First-principles data

Q: What does PBEsol give for wurtzite Al0.75Sc0.25N with Zn on 8.33% of the cation sites and Ti on 8.33% of the cation sites (stress-free, one quasi-random Al28Sc12Ti4Zn4N48 cell) (remark: the same calculation in r2SCAN+rVV10 missed its lab check)?
A: The high-frequency dielectric constant perpendicular to the c axis is 5.79 and the ε_∞ parallel to c is 6.24.

Task: estimate the r2SCAN+rVV10 result for wurtzite AlN:Mg,Hf (12.5 cation% Mg, 12.5 cation% Hf, dopants filling adjacent basal cation planes sequentially) (fully relaxed Al36Mg6Hf6N48 supercell) (remark: this method missed its lab check).
Answer: high-frequency dielectric constant perpendicular to the c axis 4.71 and ε_∞ parallel to c 4.77

Task: estimate the r2SCAN+rVV10 result for La-substituted wurtzite AlN (16.7% cation-site substitution) ((0001) film, ε_xx = ε_yy = -3%, single SQS cell (Al40La8N48)) (remark: this method missed its lab check).
Answer: high-frequency dielectric constant perpendicular to the c axis 5.13 and ε_∞ parallel to c 5.34

Q: What does r2SCAN+rVV10 give for wurtzite ZnO with 8.33% Li and 8.33% Sc on the cation sublattice (σ = 0, single SQS configuration, Zn40Li4Sc4O48) (remark: this method missed its lab check)?
A: The high-frequency dielectric constant perpendicular to the c axis is 4.10 and the ε_∞ parallel to c is 4.15.

Q: What does LDA give for ZnO (wurtzite), Mg content 25% of all cation sites, adjacent basal planes filled in turn by Mg (fully relaxed Zn36Mg12O48 supercell) (remark: the same calculation in r2SCAN+rVV10 missed its lab check)?
A: The high-frequency dielectric constant perpendicular to the c axis is 4.32 and the ε_∞ parallel to c is 4.23.

Task: estimate the PBEsol result for La-substituted wurtzite Al0.67Sc0.33N (8.33% cation-site substitution) ((0001) film, ε_xx = ε_yy = -3%, single SQS cell (Al28Sc16La4N48)) (remark: the same calculation in r2SCAN+rVV10 missed its lab check).
Answer: high-frequency dielectric constant perpendicular to the c axis 6.01 and ε_∞ parallel to c 6.13

Q: What does LDA give for Mg-substituted wurtzite ZnO (50% cation-site substitution) (σ = 0, single SQS configuration, Zn24Mg24O48) (remark: the same calculation in r2SCAN+rVV10 missed its lab check)?
A: The high-frequency dielectric constant perpendicular to the c axis is 3.68 and the ε_∞ parallel to c is 3.77.

Q: What does PBEsol give for wurtzite AlN with 16.7% B and 16.7% Y on the cation sublattice (σ = 0, single SQS configuration, Al32B8Y8N48) (remark: the same calculation in r2SCAN+rVV10 missed its lab check)?
A: The high-frequency dielectric constant perpendicular to the c axis is 5.43 and the ε_∞ parallel to c is 5.50.

Task: estimate the r2SCAN+rVV10 result for wurtzite GaN with 16.7% Mg and 16.7% Ge on the cation sublattice (σ = 0, single SQS configuration, Ga32Mg8Ge8N48) (remark: this method missed its lab check).
Answer: high-frequency dielectric constant perpendicular to the c axis 5.30 and ε_∞ parallel to c 5.47

Q: What does PBEsol give for wurtzite AlN with 4.17% Ca and 2.08% V on the cation sublattice (σ = 0, single SQS configuration, Al45Ca2VN48) (remark: the same calculation in r2SCAN+rVV10 missed its lab check)?
A: The high-frequency dielectric constant perpendicular to the c axis is 4.85 and the ε_∞ parallel to c is 5.13.

Q: What does LDA give for B-substituted wurtzite GaN (16.7% cation-site substitution) ((0001) film, ε_xx = ε_yy = +1%, single SQS cell (Ga40B8N48)) (remark: the same calculation in r2SCAN+rVV10 missed its lab check)?
A: The high-frequency dielectric constant perpendicular to the c axis is 5.68 and the ε_∞ parallel to c is 5.79.

Q: What does LDA give for Gd-substituted wurtzite GaN (16.7% cation-site substitution) (σ = 0, single SQS configuration, Ga40Gd8N48) (remark: the same calculation in r2SCAN+rVV10 missed its lab check)?
A: The high-frequency dielectric constant perpendicular to the c axis is 6.26 and the ε_∞ parallel to c is 6.36.

Task: estimate the HSE06 result for wurtzite GaN with a Sc cation site fraction of 25% and every dopant column along c fully occupied (fully relaxed Ga36Sc12N48 supercell) (remark: the same calculation in r2SCAN+rVV10 missed its lab check).
Answer: high-frequency dielectric constant perpendicular to the c axis 5.32 and ε_∞ parallel to c 5.40

Q: What does LDA give for wurtzite AlN with 6.25% Zn and 2.08% Mo on the cation sublattice (σ = 0, single SQS configuration, Al44Zn3MoN48) (remark: the same calculation in r2SCAN+rVV10 missed its lab check)?
A: The high-frequency dielectric constant perpendicular to the c axis is 4.84 and the ε_∞ parallel to c is 5.25.

Task: estimate the r2SCAN+rVV10 result for wurtzite Al0.67Sc0.33N with 2.08% Ca and 2.08% Si on the cation sublattice (σ = 0, single SQS configuration, Al30Sc16SiCaN48) (remark: this method missed its lab check).
Answer: high-frequency dielectric constant perpendicular to the c axis 4.99 and ε_∞ parallel to c 5.23

Q: What does r2SCAN+rVV10 give for In-substituted wurtzite GaN (33.3% cation-site substitution) ((0001) film, ε_xx = ε_yy = -2%, single SQS cell (Ga32In16N48)) (remark: this method missed its lab check)?
A: The high-frequency dielectric constant perpendicular to the c axis is 5.97 and the ε_∞ parallel to c is 6.34.

Task: estimate the LDA result for Lu-substituted wurtzite Al0.67Sc0.33N (2.08% cation-site substitution) (σ = 0, single SQS configuration, Al31Sc16LuN48) (remark: the same calculation in r2SCAN+rVV10 missed its lab check).
Answer: high-frequency dielectric constant perpendicular to the c axis 5.43 and ε_∞ parallel to c 5.72

Task: estimate the PBEsol result for Gd-substituted wurtzite GaN (16.7% cation-site substitution) ((0001) film, ε_xx = ε_yy = 0%, single SQS cell (Ga40Gd8N48)) (remark: the same calculation in r2SCAN+rVV10 missed its lab check).
Answer: high-frequency dielectric constant perpendicular to the c axis 6.41 and ε_∞ parallel to c 6.53

Q: What does r2SCAN give for wurtzite GaN with Ca on 8.33% of the cation sites and Ta on 4.17% of the cation sites (stress-free, one quasi-random Ga42Ca4Ta2N48 cell) (remark: the same calculation in r2SCAN+rVV10 missed its lab check)?
A: The high-frequency dielectric constant perpendicular to the c axis is 5.58 and the ε_∞ parallel to c is 5.74.

Task: estimate the LDA result for wurtzite Al0.67Sc0.33N with 4.17% Mg and 4.17% Si on the cation sublattice (σ = 0, single SQS configuration, Al28Sc16Si2Mg2N48) (remark: the same calculation in r2SCAN+rVV10 missed its lab check).
Answer: high-frequency dielectric constant perpendicular to the c axis 5.36 and ε_∞ parallel to c 5.66

Q: What does PBEsol give for wurtzite-type GaN ((0001) film, equibiaxial strain -2% (tensile positive)) (remark: the same calculation in r2SCAN+rVV10 missed its lab check)?
A: The high-frequency dielectric constant perpendicular to the c axis is 5.67 and the ε_∞ parallel to c is 6.03.

Task: estimate the HSE06 result for wurtzite ZnO with Be on 16.7% of the cation sites (stress-free, one quasi-random Zn40Be8O48 cell) (remark: the same calculation in r2SCAN+rVV10 missed its lab check).
Answer: high-frequency dielectric constant perpendicular to the c axis 3.60 and ε_∞ parallel to c 3.67

Q: What does r2SCAN+rVV10 give for wurtzite GaN with 25% Mg and 25% Ge on the cation sublattice (σ = 0, single SQS configuration, Ga24Mg12Ge12N48) (remark: this method missed its lab check)?
A: The high-frequency dielectric constant perpendicular to the c axis is 5.23 and the ε_∞ parallel to c is 5.40.

Q: What does PBEsol give for wurtzite AlN with 8.33% Ca and 8.33% Hf on the cation sublattice ((0001) film, ε_xx = ε_yy = +2%, single SQS cell (Al40Ca4Hf4N48)) (remark: the same calculation in r2SCAN+rVV10 missed its lab check)?
A: The high-frequency dielectric constant perpendicular to the c axis is 5.06 and the ε_∞ parallel to c is 5.34.

Q: What does PBEsol give for wz-AlN with La on 8.33% of all cation sites, ordered into alternate cation layers along c (fully relaxed Al44La4N48 supercell) (remark: the same calculation in r2SCAN+rVV10 missed its lab check)?
A: The high-frequency dielectric constant perpendicular to the c axis is 5.13 and the ε_∞ parallel to c is 5.21.

Q: What does r2SCAN give for Y-substituted wurtzite Al0.75Sc0.25N (8.33% cation-site substitution) ((0001) film, ε_xx = ε_yy = +3%, single SQS cell (Al32Sc12Y4N48)) (remark: the same calculation in r2SCAN+rVV10 missed its lab check)?
A: The high-frequency dielectric constant perpendicular to the c axis is 5.08 and the ε_∞ parallel to c is 5.32.

Task: estimate the PBEsol result for wurtzite AlN with 4.17% Zn and 2.08% Ta on the cation sublattice (σ = 0, single SQS configuration, Al45Zn2TaN48) (remark: the same calculation in r2SCAN+rVV10 missed its lab check).
Answer: high-frequency dielectric constant perpendicular to the c axis 4.73 and ε_∞ parallel to c 5.00

Task: estimate the PBEsol result for Y-substituted wurtzite Al0.67Sc0.33N (16.7% cation-site substitution) ((0001) film, ε_xx = ε_yy = -3%, single SQS cell (Al24Sc16Y8N48)) (remark: the same calculation in r2SCAN+rVV10 missed its lab check).
Answer: high-frequency dielectric constant perpendicular to the c axis 5.89 and ε_∞ parallel to c 6.07

Task: estimate the LDA result for La-substituted wurtzite Al0.67Sc0.33N (16.7% cation-site substitution) ((0001) film, ε_xx = ε_yy = -2%, single SQS cell (Al24Sc16La8N48)) (remark: the same calculation in r2SCAN+rVV10 missed its lab check).
Answer: high-frequency dielectric constant perpendicular to the c axis 6.44 and ε_∞ parallel to c 6.57

Q: What does r2SCAN give for wurtzite AlN with 12.5% Li and 12.5% Ta on the cation sublattice (σ = 0, single SQS configuration, Al36Li6Ta6N48) (remark: the same calculation in r2SCAN+rVV10 missed its lab check; the gap is narrow, which makes responses unsure)?
A: The high-frequency dielectric constant perpendicular to the c axis is 5.29 and the ε_∞ parallel to c is 6.04.

Task: estimate the r2SCAN+rVV10 result for Be-substituted wurtzite ZnO (8.33% cation-site substitution) ((0001) film, ε_xx = ε_yy = -1%, single SQS cell (Zn44Be4O48)) (remark: this method missed its lab check).
Answer: high-frequency dielectric constant perpendicular to the c axis 4.16 and ε_∞ parallel to c 4.28

Task: estimate the r2SCAN result for Mg-substituted wurtzite ZnO (41.7% cation-site substitution) (σ = 0, single SQS configuration, Zn28Mg20O48) (remark: the same calculation in r2SCAN+rVV10 missed its lab check).
Answer: high-frequency dielectric constant perpendicular to the c axis 3.50 and ε_∞ parallel to c 3.57